First-principles data

We ran r²SCAN+rVV10//rev-vdW-DF2 on the reaction 1/2 [RhCl(PF3)2]2(g) + 1/4 N2H4(g) → Rh(s) + 2 PF3(g) + 1/4 N2(g) + HCl(g) (remark: this method missed its lab check, putting depositions too far uphill) and found that its ΔE_el for the reaction is 1.61 eV, its Gibbs free energy change at 200 °C for gaseous reactants and products each at 1 bar is -0.49 eV, its Gibbs free energy change at 300 °C for gaseous reactants and products each at 1 bar is -0.87 eV and its Gibbs free energy change at 400 °C for gaseous reactants and products each at 1 bar is -1.24 eV. When the reaction 1/2 Co2(CO)8(g) + 2 SiH3CH3(g) → CoSi2(s) + 4 CO(g) + 2 H2(g) + 2 CH4(g) is calculated with r²SCAN+rVV10//rev-vdW-DF2 (remark: this method missed its lab check, putting depositions too far uphill), the ΔE_el for the reaction is 1.05 eV, the Gibbs free energy change at 200 °C for gaseous reactants and products each at 1 bar is -2.43 eV, the Gibbs free energy change at 300 °C for gaseous reactants and products each at 1 bar is -3.11 eV and the Gibbs free energy change at 400 °C for gaseous reactants and products each at 1 bar is -3.78 eV. When the reaction Ru(tmm)(CO)3(g) → Ru(s) + 2 C2H2(g) + 3 CO(g) + H2(g) (tmm: trimethylenemethane) is calculated with rev-vdW-DF2 (remark: this method missed its lab check, putting depositions too far uphill), the ΔE_el for the reaction is 6.99 eV, the Gibbs free energy change at 200 °C for gaseous reactants and products each at 1 bar is 2.92 eV, the Gibbs free energy change at 300 °C for gaseous reactants and products each at 1 bar is 2.18 eV and the Gibbs free energy change at 400 °C for gaseous reactants and products each at 1 bar is 1.44 eV. When the reaction IrCp(CO)2(g) + 23/4 O2(g) → Ir(s) + 5 CO2(g) + 2 CO(g) + H2(g) + 3/2 H2O(g) is calculated with r²SCAN+rVV10//rev-vdW-DF2 (remark: this method missed its lab check, putting depositions too far uphill), the ΔE_el for the reaction is -22.42 eV, the Gibbs free energy change at 200 °C for gaseous reactants and products each at 1 bar is -24.12 eV, the Gibbs free energy change at 300 °C for gaseous reactants and products each at 1 bar is -24.45 eV and the Gibbs free energy change at 400 °C for gaseous reactants and products each at 1 bar is -24.79 eV. We ran r²SCAN+rVV10//rev-vdW-DF2 on the reaction Mo(CH2CHCH2)Cp(CO)2(g) + 3 H2(g) → Mo(s) + 4 C2H4(g) + 2 CO(g) (remark: this method missed its lab check, putting depositions too far uphill) and found that its ΔE_el for the reaction is 2.50 eV, its Gibbs free energy change at 200 °C for gaseous reactants and products each at 1 bar is 0.75 eV, its Gibbs free energy change at 300 °C for gaseous reactants and products each at 1 bar is 0.34 eV and its Gibbs free energy change at 400 °C for gaseous reactants and products each at 1 bar is -0.06 eV. When the reaction W(CO)6(g) + 2 SiH4(g) → WSi2(s) + 6 CO(g) + 4 H2(g) is calculated with rev-vdW-DF2 (remark: this method missed its lab check, putting depositions too far uphill), the ΔE_el for the reaction is 3.61 eV, the Gibbs free energy change at 200 °C for gaseous reactants and products each at 1 bar is -1.15 eV, the Gibbs free energy change at 300 °C for gaseous reactants and products each at 1 bar is -2.05 eV and the Gibbs free energy change at 400 °C for gaseous reactants and products each at 1 bar is -2.95 eV. When the reaction 4 PtSi(s) + PtCl2(CO)2(g) → 5/2 Pt2Si(s) + SiO2(s) + 2 C(s) + 1/2 SiCl4(g) is calculated with r²SCAN+rVV10//rev-vdW-DF2 (remark: this method missed its lab check, putting depositions too far uphill), the ΔE_el for the reaction is -8.56 eV, the Gibbs free energy change at 200 °C for gaseous reactants and products each at 1 bar is -7.54 eV, the Gibbs free energy change at 300 °C for gaseous reactants and products each at 1 bar is -7.35 eV and the Gibbs free energy change at 400 °C for gaseous reactants and products each at 1 bar is -7.15 eV. We ran r²SCAN+rVV10//rev-vdW-DF2 on the reaction MoBr4(g) + 4 SiH4(g) → MoSi2(s) + 2 SiBr2(g) + 8 H2(g) (remark: this method missed its lab check, putting depositions too far uphill) and found that its ΔE_el for the reaction is -0.50 eV, its Gibbs free energy change at 200 °C for gaseous reactants and products each at 1 bar is -3.43 eV, its Gibbs free energy change at 300 °C for gaseous reactants and products each at 1 bar is -3.98 eV and its Gibbs free energy change at 400 °C for gaseous reactants and products each at 1 bar is -4.54 eV.